{"compound": "monoclinic (P21/c) Hf0.5Zr0.5O2 with La on 12.5% of the cation sites, Ce on 6.25% of the cation sites and compensating vacancies on 3.12% of the O sites", "system": "stress-free, one quasi-random Hf13Zr13La4Ce2O62 cell", "method": "HSE06", "remark": "not checked against measurements", "mean optical dielectric constant": 4.37}
{"compound": "monolayer puckered GeSe (free-standing) containing Ge_Se", "method": "r²SCAN+rVV10+SOC", "remark": "depends on the cell's size; an unsure charge correction; such values missed their lab check", "transition level ε(+/2+) measured from the VBM [eV]": -0.71, "transition level ε(+/2+) measured down from the CBM [eV]": 2.27, "Fermi-level position of the +2/+1 charge-state transition, with the vacuum level as zero [eV]": -5.68}
{"compound": "polar orthorhombic (Pca21) Hf0.5Zr0.5O2 with Y on 6.25% of the cation sites and compensating vacancies on 1.56% of the O sites", "system": "-1% biaxially strained (111) film, disorder represented by a single Hf15Zr15Y2O63 SQS, concerted polarization flip, polar and spacer layers exchanging roles", "method": "r2SCAN", "remark": "the same calculation in r2SCAN+rVV10 missed its lab check; real films switch at far lower fields", "intrinsic switching field from the maximum slope of the energy path, forward [MV/cm]": 10.3, "intrinsic coercive field from the maximum slope of the switching path, backward [MV/cm]": 8.3}
{"compound": "Cl-atom loss on electron ionization of gaseous HfCl3I (products: HfCl2I⁺ + Cl + 2 e⁻)", "method": "CCSD(T)//ωB97X-D3(BJ)", "remark": "not checked against measurements", "minimum energy thermochemically required for the reaction at 0 K [eV]": 12.80}
{"compound": "OH-terminated amorphous SiO2 (4.1 OH nm⁻²)", "system": "reaction O-H* + HfI4 → O-HfI3* + HI at a full inhibitor layer of acetic acid (bound by AcOH + OH* → C2H3O2* + H2O; 3.4 per nm²), 1.45 nm² supercell, gas pressure 10 Pa", "method": "transition-state theory on optB88-vdW//r²SCAN+rVV10", "remark": "not checked against measurements; a higher saddle may lie on the way; an unconfirmed saddle; one patch of a glass that a learned potential made; the slab has a lower form; with estimated vibrations", "log10 of the net rate per site in s⁻¹ at 150 °C, ignoring competing reactions": 3.5, "log10 of the net rate per site in s⁻¹ at 250 °C, ignoring competing reactions": 3.9, "log10 of the net rate per site in s⁻¹ at 350 °C, ignoring competing reactions": 3.8}
{"compound": "parallel bilayer of Bi2Se3 on InSe in AbbA BcAbC stacking", "system": "stacking written from the bottom layer up, anion sites capitalized, lattice mismatch fully accommodated by strain", "method": "HSE06-D3(BJ) on r²SCAN+rVV10 geometries", "remark": "not checked against measurements; rough at this method's coarser settings", "out-of-plane potential difference (top minus bottom, in vacuum) [mV]": 9.2}
{"compound": "pristine monoclinic HfO2(001)", "system": "etch step HF(g) → F (on 2 Hf) + H (on 1 O) (HF splitting its H-F bond, starting over Hf and O), cell area 1.06 nm²", "method": "ωB97M-V//r²SCAN+rVV10", "remark": "not checked against measurements; the surface is metastable, as it has a lower form", "ΔE from the separated reactants to the product [eV]": -1.94}
{"compound": "Hf(NH)Br2(ads) → HfNBr2(ads) + H(ads) on HfN(100) with mixed Hf/N termination", "method": "harmonic transition-state theory on r²SCAN+rVV10//rev-vdW-DF2", "remark": "the same calculation in rev-vdW-DF2 missed its lab check on barriers; the program warned about an electronic state; the barrier may be too low, as DFT didn't follow the whole path", "log10(k_f/s⁻¹) at 200 °C": 4.1, "log10(k_f/s⁻¹) at 300 °C": 5.5, "log10(k_f/s⁻¹) at 400 °C": 6.6, "log10(k_rev/s⁻¹) at 300 °C, per site at unit coverages": 3.6}